DFT results

We ran r²SCAN+U+rVV10 on VTcOF5·4H2O (P21) and found that its G is 30 GPa and its Young modulus is 73 GPa.
When LiAsO3 (R3c) is calculated with r2SCAN, the G is 145 GPa and the Young modulus is 342 GPa.
When Cs₂SiCl₆ (Fm-3m) is calculated with AFQMC on cohesion (with the RPA's size correction), the AFQMC cohesive energy is 3.466 eV/atom and the relative correlation contribution to the cohesive energy is 34 %.
When WMgCa₂O₆ (P2₁/c) is calculated with r2SCAN, the formation energy per atom is -3.01 eV/atom.
When Co₃MnGe₂ (P-3m1) is calculated with r2SCAN, the formation energy per atom is -0.19 eV/atom.
We ran r2SCAN on Ga₃Fe₂Mn₄ (C2/m) and found that its magnetization M is 0.66 μ_B/atom.
We ran r²SCAN+U on the (011) surface of NiSO4 (Cmcm) and found that its surface energy is 0.66 J m-2.
When Sn₂Co₂₁B₆(111) surface (Fm-3m) is calculated with r2SCAN, the surface energy is 2.06 J m-2.